## AlV₂C (P6₃/mmc, No. 194), Fe-for-vanadium substitution
RPBE on r2SCAN geometries results
magnetic moment of Fe: 1.75 μB